Computed values

With rev-vdW-DF2 on r2SCAN+rVV10 geometries, we obtain for Hf single atom on defective free-standing 1H-WSe2 monolayer with a seven-atom vacancy (1 W + its 6 Se neighbours) (remark: the same calculation in r2SCAN+rVV10 missed its lab check; may not be converged; includes a lasting relaxation of the sheet; the empty opening is metastable) an energy at the penetration transition state, referenced to the free atom of -8.67 eV and a transition-state energy for passing through the sheet, relative to an adatom on the pristine sheet of -7.03 eV.